First-principles data

a-InGaZnO₄ (low density, 4.75 g/cc), H atom (neighbours In at 1.86 Å (which has 4 O), In at 2.02 Å (5 O); nearest O at 2.77 and 2.82 Å) at an O vacancy holding one H (charge 0; as H on metal; the missing O was bonded to 2 In and 1 Ga; nearest metals Ga at 1.8 Å, In at 2.2 Å, In at 2.4 Å, Ga at 3.3 Å and Zn at 3.3 Å); LAK on r2SCAN geometries (remark: not checked against measurements; a learned potential made the glass; it may ionize in a larger cell; this form is never the stable one in HSE06); isotropic ¹H hyperfine coupling: 53.1 MHz; principal ¹H hyperfine value (smallest in size): 50.3 MHz; principal ¹H hyperfine value (middle in size): 50.5 MHz; principal ¹H hyperfine value (largest in size): 58.7 MHz